Computed values

Crystal & Symmetry & Theory & Magnetic moment per atom [μ_B/atom] \\
\hline
RhSbO$_3$(TeO$_3$) & P1 & r2SCAN+rVV10 & 0.00 \\